DFT results

monoclinic Ba2AcLaO4I2 (Pm), ordering with Amm2 symmetry, 71% of pairs unlike
functional: DFT-PBEsol
theoretical energy band gap: 3.11 eV

CuGa2PSe2 (I-4m2), on the lattice of CuGa2AsSe2
functional: DFT-HSE06
theoretical energy band gap: 1.13 eV